Zn4SeTe2S (Cm, monoclinic), uniaxial strain ∥ [001]: -0.8%
functional: optB88-vdW
hole mass (harmonic mean over directions): 0.257 m_e
energy relative to the unstrained cell: 0.289 meV/atom
uniaxial stress, positive in tension: -0.459 GPa

PbMn2Cl6 (P-31m, trigonal), uniaxial strain ∥ [0001]: -2%
functional: PBEsol
remark: doubtful
hole mass (harmonic mean over directions): 1.189 m_e

In3GaAl2As6 (Cm)
functional: r2SCAN
hole mass (harmonic mean over directions): 0.144 m_e
median energy of the optical transitions: 4.160 eV

Au2CdSiS3Se (Cm, monoclinic)
functional: PBEsol+D3(BJ)
hole mass (harmonic mean over directions): 0.382 m_e

Al3PO7 (R3m)
functional: TASK
hole mass (harmonic mean over directions): 3.485 m_e

C5H8N4O4 (Cc, monoclinic), 4 GPa
functional: LDA
hole mass (harmonic mean over directions): 2.449 m_e

Al4ZrGeO10 (Amm2)
functional: PBEsol
hole mass (harmonic mean over directions): 1.280 m_e

Cu2ZnSiS2Se2 (Fmm2, orthorhombic)
functional: HSE06
remark: doubtful
hole mass (harmonic mean over directions): 0.475 m_e

Ba2SrV2O8 (R-3m, rhombohedral)
functional: SOGGA
hole mass (harmonic mean over directions): 2.503 m_e

Pb2KCuS2F2 (P-4m2), on the lattice of Pb2AgCuS2F2
functional: HSE06
remark: doubtful
hole mass (harmonic mean over directions): 0.774 m_e

HfPtS3Te (P3m1, trigonal), uniaxial strain ∥ [0001]: +4.5%
functional: r²SCAN+rVV10
remark: doubtful
hole mass (harmonic mean over directions): 2.988 m_e

SnC2N2Te2 (P-1)
functional: rev-vdW-DF2
hole mass (harmonic mean over directions): 0.593 m_e